DFT results

CsTl$_{2}$NbTe$_{3}$Se (space group Cm)
functional: HSE06 hybrid DFT
calculated electronic band gap: 2.2 eV

Sr$_{2}$Ni$_{2}$Sn$_{2}$N (space group C2/m), (010)-oriented surface, film thickness 8.3 Å
functional: r2SCAN+rVV10
calculated electronic band gap: 0.0 eV

BaIrRhP$_{2}$ (space group I$\bar{4}$m2)
functional: r2SCAN+SOC
calculated electronic band gap: 0.0 eV

MgRuNiAl (space group F$\bar{4}$3m), (110)-oriented surface, film thickness 4.2 Å
functional: r2SCAN+rVV10
calculated electronic band gap: 0.0 eV